First-principles data

Q: What does HSE06 give for the point defect Zr_Hf in monoclinic HfO2 (electrically neutral)?
A: The d(Zr–O) for the 5th nearest O atom is 2.17 angstrom, the spring constant along the line from zirconium to the 5th closest oxygen atom is 3.4 eV/Å², the d(Zr–O) for the 6th nearest O atom is 2.24 angstrom, the spring constant along the line from zirconium to the 6th closest oxygen atom is 1.4 eV/Å², the d(Zr–O) for the 7th nearest O atom is 2.25 angstrom and the spring constant along the line from zirconium to the 7th closest oxygen atom is 0.0 eV/Å².

Q: What does rev-vdW-DF2 give for Mo(cyclo[CCHCHCHCHCH]) adsorbed on Si-terminated tetragonal MoSi2(112) precovered with 9.7 Si per nm² (1.24 nm² cell) (remark: this method missed its lab check on clean surfaces; the surface itself rearranges; the layer rearranges into a lower form than its reference)?
A: The formation energy E_f with respect to solid molybdenum and gaseous CH4 and H2 is 5.45 eV.

Q: What does r2SCAN-D4//ωB97X-D3(BJ) give for the RhBr2 + O⁻ channel of DEA to gaseous RhOBr2 (remark: not checked against measurements)?
A: The thermochemical onset at 0 K is 2.64 eV.

Task: estimate the r2SCAN+rVV10 result for a free-standing (111) slab of polar orthorhombic (Pca21) Hf0.5Zr0.5O2 with 3 cation layers (polarization along c, alternating Hf and Zr planes, 4 O per 45 Å² cell on each surface replaced by 2 F each) (remark: not checked against measurements; it may have no barrier to the lower form; only metastable).
Answer: mean bond length of F bound to 1 cation (at the polarization's positive face) 1.89 Å, mean Bader charge of F bound to 1 cation (at the polarization's positive face) -0.66 e, mean d(M–F_2c) at the P⁺ surface 2.14 angstrom, average net atomic charge (Bader) of fluorine with 2 cation neighbors at the polarization's positive face -0.72 e, mean d(M–F_3c) at the P⁺ surface 2.25 angstrom and average net atomic charge (Bader) of fluorine with 3 cation neighbors at the polarization's positive face -0.78 e

Task: estimate the RPBE on rescaled r2SCAN geometries result for a free-standing 0.61 nm thick (100) film of Al3Sc (Pm-3m) (3 atomic layers, both faces Al-terminated, with 6 H atoms/nm² adsorbed in an ordered layer on the top face) (remark: this method missed its lab check on elements' work functions).
Answer: WF (avg. of top and bottom faces) 4.12 eV

Task: estimate the PBEsol result for cubic AlAs (F-43m, No. 216) (tensile axis ∥ [111], all other σ_ij = 0).
Answer: true tensile stress σ at ε = 15% 14.1 GPa, true tensile stress σ at ε = 17.5% 14.5 GPa, true tensile stress σ at ε = 20% 14.3 GPa and true tensile stress σ at ε = 22.5% 13.2 GPa

Task: estimate the r2SCAN with semicore states result for an O atom (bonded to 1 Ga and 2 Zn at 1.86 to 2.02 Å) in In-Ga-Zn oxide (amorphous, 2:2:1 metal atomic ratio) (melt-quench model no. 8, without defects) (remark: such values missed their lab check; a learned potential made the glass).
Answer: ¹⁷O quadrupolar coupling constant C_Q -2.62 MHz

Task: estimate the PBE0-D3(BJ)//ωB97X-D3(BJ) result for the gas-phase ligand exchange SiCl4 + SiH2I2 → SiCl3I + SiH2ClI (remark: not checked against measurements).
Answer: 298 K activation enthalpy for the singlet channel measured from the separated-reactant asymptote 165.0 kJ/mol

Q: What does binary-encounter-Bethe (BEB) theory on Hartree-Fock orbitals with an ωB97M-V threshold give for gaseous CoF (name: cobalt monofluoride) (remark: not checked against measurements; Hartree-Fock's electronic state may differ from DFT's; a ground state's spin is unsure; spin-contaminated)?
A: The maximum total ionisation cross section by electron impact is 4.18 Å² and the E(σ_max) for electron-impact ionization is 100 eV.

Task: estimate the r2SCAN-D4//PBE0-D3(BJ) result for the gas-phase reaction SiF4 + H2O → SiF3(OH) + HF.
Answer: ΔH_rxn at 298 K 31.1 kJ/mol

Q: What does PBEsol give for tetragonal ScCo2Si2 (I4/mmm, No. 139) (remark: not checked against measurements)?
A: The specific Sharvin conductance, (001) plane is 0.654 ×10¹⁵ S/m², the specific Sharvin conductance, (100) plane is 0.478 ×10¹⁵ S/m², the specific Sharvin conductance, (110) plane is 0.461 ×10¹⁵ S/m², the specific Sharvin conductance, (101) plane is 0.504 ×10¹⁵ S/m², the specific Sharvin conductance, (111) plane is 0.487 ×10¹⁵ S/m² and the orientation-averaged ballistic conductance per unit area is 0.541 ×10¹⁵ S/m².

Q: What does optB88-vdW on rev-vdW-DF2 geometries give for an ordered monolayer of the thiol C12H23F3S (R-SH → RS* + ½ H2, R = 12,12,12-trifluorododecyl) on adsorbate-free Co(0001) surface (coverage 3.81 molecules nm⁻², 1 per surface cell) (remark: this kind of calculation missed its lab check; such changes were mostly too negative; noisy by about 0.05 eV)?
A: The ΔΦ is -1.01 eV.